First-principles data

r2SCAN on r2SCAN+rVV10 geometries gives an F atom (bonded to C, and to Zr of the surface) of intact adsorbed CF4 on bare (-111) surface of monoclinic ZrO2 (coverage 0.75 per nm²) a ground-state Bader charge of F of -0.67 e, a net Bader charge of the core-ionized fluorine atom, core-hole charge included of 0.05 e and a Bader electron gain ΔN of the adsorbate in response to core ionization (overestimates the transferred charge) of 0.06.